Hf4ZnP (space group I422, No. 97) was studied in phonons alone in PBEsol, at 300 K, where its mean free path of electrons at 300 K equals 2.9 nm. ordered PaAs0.5P0.5 (space group R-3m, No. 166) was studied in phonons alone in PBEsol, at 300 K, where its mean free path of electrons at 300 K equals 15.8 nm. WNiP2 (space group P6_3/mmc, No. 194) was studied in phonons alone in PBEsol, at 300 K, where its mean free path of electrons at 300 K equals 11.1 nm. Within phonons alone in PBEsol, at 300 K, La3AlCl3 (space group Pm-3m) is found to have a mean free path of electrons at 300 K of 18.4 nm. Heusler ScCu2Al was studied in phonons alone in PBEsol, at 300 K, where its mean free path of electrons at 300 K equals 9.5 nm. YScS2 (space group R-3m, No. 166) was studied in phonons alone in PBEsol, at 300 K, where its mean free path of electrons at 300 K equals 4.2 nm. Ba2P (space group R-3m, No. 166) was studied in phonons alone in PBEsol, at 300 K, where its mean free path of electrons at 300 K equals 19.0 nm. Within phonons alone in PBEsol, at 300 K, hexagonal ZrP (space group P63/mmc) is found to have a mean free path of electrons at 300 K of 11.4 nm. Nb3GaC2 (space group R3m, No. 160) was studied in phonons alone in PBEsol, at 300 K, where its mean free path of electrons at 300 K equals 6.1 nm. TaNbC2 (space group P63/mmc) was studied in phonons alone in PBEsol, at 300 K, where its mean free path of electrons at 300 K equals 9.2 nm. ZrCo2Si2 (space group I4/mmm, No. 139) was studied in phonons alone in PBEsol, at 300 K, where its mean free path of electrons at 300 K equals 10.7 nm. BaPd2P2 (space group P4/mmm) was studied in phonons alone in PBEsol, at 300 K, where its mean free path of electrons at 300 K equals 10.3 nm. Within phonons alone in PBEsol, at 300 K, Na3BaSrN (space group P3m1, No. 156) is found to have a mean free path of electrons at 300 K of 15.8 nm. Within phonons alone in PBEsol, at 300 K, Ti2AlB2 (space group P-6m2, No. 187) is found to have a mean free path of electrons at 300 K of 12.6 nm. Within phonons alone in PBEsol, at 300 K, SrTl3 (space group P63/mmc) is found to have a mean free path of electrons at 300 K of 3.9 nm. Within phonons alone in PBEsol, at 300 K, ScTiGe (space group P4/nmm, No. 129) is found to have a mean free path of electrons at 300 K of 4.2 nm. Within phonons alone in PBEsol, at 300 K, A15 Zr3Sn is found to have a mean free path of electrons at 300 K of 1.3 nm. fcc Cu was studied in phonons alone in r2SCAN, at 300 K, where its mean free path of electrons at 300 K equals 40.1 nm. Within phonons alone in PBEsol, at 300 K, Ni3Hg2S2 (space group R-3m, No. 166) is found to have a mean free path of electrons at 300 K of 9.4 nm. Within phonons alone in PBEsol, at 300 K, CsSc3Bi2Te2 (space group P3m1) is found to have a mean free path of electrons at 300 K of 13.3 nm. Os2Au3GaAl2 (space group P4/mmm, No. 123) was studied in phonons alone in PBEsol, at 300 K, where its mean free path of electrons at 300 K equals 12.0 nm. AlB2-type ThAl2 was studied in phonons alone in PBEsol, at 300 K, where its mean free path of electrons at 300 K equals 27.2 nm. Within phonons alone in r2SCAN, at 300 K, MgPd2Cu (space group Fm-3m, No. 225) is found to have a mean free path of electrons at 300 K of 48.0 nm. YAl2C2 (space group P-3m1, No. 164) was studied in phonons alone in PBEsol, at 300 K, where its mean free path of electrons at 300 K equals 13.4 nm. LaNiC2 (space group Amm2, No. 38) was studied in phonons alone in PBEsol, at 300 K, where its mean free path of electrons at 300 K equals 2.5 nm. LaPdSn (space group P-62m, No. 189) was studied in phonons alone in PBEsol, at 300 K, where its mean free path of electrons at 300 K equals 11.9 nm. Within phonons alone in PBEsol, at 300 K, Y2CuSi3 (space group P-6m2, No. 187) is found to have a mean free path of electrons at 300 K of 7.3 nm. La2LuTh (space group P-3m1) was studied in phonons alone in PBEsol, at 300 K, where its mean free path of electrons at 300 K equals 2.1 nm. Within phonons alone in PBEsol, at 300 K, Zr7Sn (space group P4/mmm, No. 123) is found to have a mean free path of electrons at 300 K of 1.8 nm. LaIrAs (space group I4_1md, No. 109) was studied in phonons alone in PBEsol, at 300 K, where its mean free path of electrons at 300 K equals 1.8 nm. Zr2TaC3 (space group P-3m1, No. 164) was studied in phonons alone in PBEsol, at 300 K, where its mean free path of electrons at 300 K equals 7.5 nm. Within phonons alone in PBEsol, at 300 K, Ta5Mo2Re (space group P4mm, No. 99) is found to have a mean free path of electrons at 300 K of 11.9 nm.